First-principles data

When Co2Ge3O8 (C2/m) is calculated with r²SCAN+U, the bulk modulus is 169 GPa.
When AgCuIn2Se4 (I-4) is calculated with r²SCAN+rVV10, the bulk modulus is 59 GPa.
When Au2Ga2Pd3 (C2/m) is calculated with r2SCAN, the bulk modulus is 129 GPa.
When La2NiRhZn4 (Amm2) is calculated with r2SCAN, the bulk modulus is 80 GPa.
We ran r²SCAN+rVV10 on BaZr2Bi2 (I4/mmm) and found that its bulk modulus is 50 GPa.
When Ga4IrRhY2 (Amm2) is calculated with r2SCAN, the bulk modulus is 107 GPa.
We ran r2SCAN on Y3GaC (Pm-3m) and found that its bulk modulus is 84 GPa.
We ran r2SCAN on AuS2Sc (R-3m) and found that its bulk modulus is 71 GPa.
When MoRuV2 (P4/mmm) is calculated with r2SCAN, the bulk modulus is 258 GPa.
We ran r2SCAN on Ca3P2Pd4Sn2 (P-3m1) and found that its bulk modulus is 80 GPa.
We ran r2SCAN on X1-erbium monosilicate and found that its bulk modulus is 147 GPa.
We ran r2SCAN on GeNaO4Tb (Pnma) and found that its bulk modulus is 96 GPa.
We ran r2SCAN on PdPt2Sc (P4/mmm) and found that its bulk modulus is 197 GPa.
We ran r2SCAN on LaMo2O8Rb (P4/nnc) and found that its bulk modulus is 44 GPa.
We ran r2SCAN on Fe6Si5Ti (Immm) and found that its bulk modulus is 269 GPa.
We ran r²SCAN+U on B4Mo3O12Sr (P1) and found that its bulk modulus is 161 GPa.
We ran r2SCAN on MgV2Pd9 (P4/mmm) and found that its bulk modulus is 168 GPa.
We ran r²SCAN+rVV10 on C15H10ClNO (P-1) and found that its bulk modulus is 14 GPa.
When AgBaS4Ta (P2_1/m) is calculated with r²SCAN+rVV10, the bulk modulus is 30 GPa.
When NiRhY2 (Amm2) is calculated with r2SCAN, the bulk modulus is 91 GPa.
We ran r2SCAN on ordered CaIr2Sn0.5Ge1.5 (P-4m2) and found that its bulk modulus is 142 GPa.
When Al2NiPt8 (C2/m) is calculated with r2SCAN, the bulk modulus is 230 GPa.
When Ca2Ga3MgPt2 (Cm) is calculated with r2SCAN, the bulk modulus is 64 GPa.
When CrO8Pt3 (P6_3mc) is calculated with r2SCAN, the bulk modulus is 145 GPa.